{"formula": "triclinic C8H8N2O4S2", "sg": "P-1", "xc": "r2SCAN+rVV10", "energy spacing of the two uppermost valence bands [eV]": 0.10}